Computed values

gaseous SiHF2Cl, name: chlorodifluorosilane by ωB97M-V//ωB97X-D3(BJ) (remark: not checked against measurements; the ion is at best metastable) → anion vertical detachment energy 2.31 eV
gaseous TaOI2, name: diiodooxotantalum by ωB97M-V//ωB97X-D3(BJ) (remark: not checked against measurements; a ground state's spin is unsure; probably a little low, as the bonds to iodine come out too short) → anion vertical detachment energy 2.19 eV
gaseous W(NH2), name: amidotungsten by CCSD(T)//ωB97X-D3(BJ) (remark: not checked against measurements) → anion vertical detachment energy 1.03 eV
gaseous Mo(NtBu)2, name: bis(tert-butylimido)molybdenum by B2GP-PLYP-D3(BJ)//ωB97X-D3(BJ) (remark: not checked against measurements; spin-contaminated; an electronic state is unsure) → anion vertical detachment energy 2.30 eV